Calculated properties

compound, space group, system, method, CBM depth below vacuum [eV], measured
CsBiSTe(11-20) surface, R3m, 10.9 Å thick film, HLE17, 3.19, -
HfO2 (hafnium oxide), C2/m, "(110) facet, 8.9 Å thick film", r2SCAN, 2.32, HfO2 (phase not stated): electron affinity 2.7 eV